DFT results

bare Co(0001) surface, surface Co atom (bonded to 9 Co, and to Cl of the adsorbate; 0.1 Å above the adsorbate-free surface's top heavy atom; one of 6 alike) beside the adsorbed product of the step SiH2Cl* → SiH2* + Cl* (earlier: SiH2Cl2 dissociates at its bond to Cl), coverage 1.19 per nm²
functional: r²SCAN ΔSCF on r²SCAN+rVV10 geometries
remark: its lab check passed, but had no case like this; its calibration, in a metal, may not carry over; the product may have lower forms; about the mean of a spin-split line
Co 2p3/2 binding energy (referenced to the Fermi level, calibrated to one measured line): 778.31 eV

clean Si-Co-Si trilayer-terminated CoSi2(111), surface Co atom (bonded to 7 Si, and to Ti of the adsorbate; 0.5 Å below the adsorbate-free surface's top heavy atom) beside intact adsorbed TiBr4, coverage 0.91 per nm²
functional: PBEsol ΔSCF on r²SCAN+rVV10 geometries
remark: its lab check passed, but had no case like this; partly dissociated, with a bond stretched by over 18%; its calibration, in a metal, may not carry over; at best metastable, as a reacted form is lower
Co 2p3/2 binding energy (referenced to the Fermi level, calibrated to one measured line): 778.86 eV